r²SCAN run on Cd5(BO3)3Cl (Cm) finished: first-order pressure coefficient of the electronic gap = 49.6 meV/GPa, theoretical dE_g/d ln V = -5.30 eV, theoretical aV (lowest direct gap) = -4.03 eV, B = 107 GPa
r2SCAN+rVV10 run on CsAuS (Cmcm) finished: first-order pressure coefficient of the electronic gap = -22.1 meV/GPa, theoretical dE_g/d ln V = 0.42 eV, theoretical aV (lowest direct gap) = 0.36 eV, B = 19.1 GPa
r²SCAN run on AlTiNbO6 (P4_2nm) finished: first-order pressure coefficient of the electronic gap = 1.3 meV/GPa, theoretical dE_g/d ln V = -0.29 eV, theoretical aV (lowest direct gap) = -0.29 eV, B = 230 GPa
r²SCAN run on Sr3CrN4 (Pbca) finished: first-order pressure coefficient of the electronic gap = 23.6 meV/GPa, theoretical dE_g/d ln V = -1.67 eV, theoretical aV (lowest direct gap) = -1.80 eV, B = 70.8 GPa
r²SCAN run on NaPt2Se3 (P6_3mc) finished: first-order pressure coefficient of the electronic gap = -22.9 meV/GPa, theoretical dE_g/d ln V = 0.71 eV, theoretical aV (lowest direct gap) = 0.74 eV, B = 31.2 GPa
r2SCAN+rVV10 run on MgBeTe2 (P-4m2) finished: first-order pressure coefficient of the electronic gap = -34.4 meV/GPa, theoretical dE_g/d ln V = 1.64 eV, theoretical aV (lowest direct gap) = 1.64 eV, B = 47.8 GPa
r²SCAN run on K3ScSi2O7 (P6_3/mmc) finished: first-order pressure coefficient of the electronic gap = 16.4 meV/GPa, theoretical dE_g/d ln V = -1.79 eV, theoretical aV (lowest direct gap) = -1.79 eV, B = 109 GPa
r2SCAN+rVV10 run on C12H10Eu2O16 (P-1) finished: first-order pressure coefficient of the electronic gap = 52.4 meV/GPa, theoretical dE_g/d ln V = -1.88 eV, theoretical aV (lowest direct gap) = -2.02 eV, d ln M/d ln V = 0.08, B = 36.0 GPa